Simulation summary

The band of the Si-O stretch of O bonded to Hf and Si (mixed with the antisymmetric Hf-O stretch of O bonded to Hf and Si; the lower in wavenumber of 2 such; one mode per cell) at the reacting site after the step Hf-O-H* + SiMe3(NMe2) → Hf-O-SiMe3* + HNMe2 (earlier: HfCl4 binds at O-H and loses Cl as HCl, then H2O replaces the grafted group's Cl with OH, releasing HCl (three times)) on α-cristobalite SiO2(101) with 4.9 single silanols per nm² (1.6 nm² cell) was studied in PBEsol (remark: another conformer than in r2SCAN+rVV10; the product may have lower forms), where its average length of the bonds undergoing the stretching vibration equals 1.663 Å.